Within r2SCAN, Al3As2Sb (I-4m2) is found to have a Debye characteristic temperature from elastic data of 362.4 K.